First-principles data

Formula; Space group; Case; Method; Remark; Base-10 logarithm of the mass-action constant for pair formation at 100 °C (dilute solution, concentrations per host atom); Base-10 logarithm of the mass-action constant for pair formation at 400 °C (dilute solution, concentrations per host atom)
cubic Cu; Fm-3m; substitutional-interstitial W-N pair (W on the Cu site), 108-site supercell; DFT (r2SCAN); "not checked against measurements; only an order of magnitude, with no vibrational entropy"; 19.1; 10.9